First-principles data

Rb2CdHfTe4 (P-6m2, #187) | SCAN | calculated band gap: 0.00 eV
PdRh2O4 (Fd-3m, #227) | MACE-MPA-0 (machine-learned potential) | volume: 12.1 Å³ per atom
SbVSe4 (P-6m2, #187) | r2SCAN+rVV10 (remark: doubtful) | density of states at the Fermi level: 0.334 states/eV per atom
K2Zn3N2Te (P6/mmm, #191), at 0.5 GPa | LDA | volume: 23.4 Å³ per atom
CsBiO3 (Pm-3m), -1.6% uniaxial strain along [001] | PET-OMat-S (machine-learned potential) | volume: 17.1 Å³ per atom
W2MoReS8 (Pmm2, #25), on the lattice of W2MoReSe8 | r2SCAN+rVV10 | density of states within about 0.4 eV of the Fermi level: 0.229 states/eV per atom
In4Ga3Sb7 (R3m, #160), R3m order with 14% unlike pairs | SCAN | calculated band gap: 0.00 eV
SrCaZrTiO6 (P-42c, #112), +2% uniaxial strain along [001], other dimensions held | rigid-ion Morse (force field) | energy relative to the unstrained cell: 5.424 meV/atom | uniaxial stress, positive in tension: 6.546 GPa
ZrSnO4 (Cmmm) | PBEsol | calculated band gap: 2.20 eV
ordered Ge0.5Si2.5N4 (I-4, #82) | HSE06@PBE | calculated smallest direct gap: 5.406 eV
cubic perovskite cesium strontium fluoride | PET-OMat-S (machine-learned potential) | volume: 22.5 Å³ per atom
ScGaO3 (C2/m) | r²SCAN | calculated band gap: 3.92 eV
YCoS3 (Pm-3m, #221) | PBE (remark: doubtful) | net moment: 0.08 μB per atom
Cd5Ga3 (Pmmm, #47) | PBEsol | volume: 20.1 Å³ per atom
Zr6FeTe2 (P-62m, #189), +1.5% shear strain between [0001] and [11-20] | r²SCAN | density of states within about 0.2 eV of the Fermi level: 0.791 states/eV per atom | energy relative to the unstrained cell: 1.183 meV/atom | shear stress: 1.173 GPa
Mg2YCAs (P4mm), on the lattice of Mg2YCP | r²SCAN | calculated band gap: 0.00 eV
CdMnTi2O6 (R-3), R-3 order with 0% unlike pairs | PBE (remark: not the ground state) | calculated band gap: 1.26 eV
Zr3Si3N8 (R3), -0.5% uniaxial strain along [0001] | LDA | calculated band gap: 2.33 eV
HfSi3O8 (P3), at 1.5 GPa | HSE06 | calculated band gap: 6.83 eV
MgB2ZrO6 (R-3, #148) | r²SCAN (remark: doubtful: it includes the strain energy of another functional's geometry) | energy of formation: -3.08 eV per atom
scheelite-type AgTcO4 (I41/a), +3% uniaxial strain along [001], other dimensions held | r²SCAN | mean electron mass: 1.37 electron masses
In2GaAlAs4 (Pmm2, #25), -0.8% biaxial strain in the (100) plane | PBE+D4 | volume: 25.2 Å³ per atom
CdZn3S3Se (P3m1), on the lattice of MgZn3S3Se | HSEsol | calculated smallest direct gap: 2.638 eV
α-nickel monosulfide (P63/mmc, #194), +2% uniaxial strain along [1-100] | PBEsol | lattice constant a: 3.446 Å | lattice constant c: 5.063 Å | density: 5.888 g/cm³ | mean distance to the nearest neighbour: 2.331 Å | shortest distance from S to its first shell of neighbours: 2.331 Å | longest distance from S to its first shell of neighbours: 2.371 Å [measured: unstrained NiS (B8 (NiAs type), P63/mmc): a = 3.428, c = 5.34 Å; unstrained NiS (NiAs type, P63/mmc): density = 5.5 g/cm³]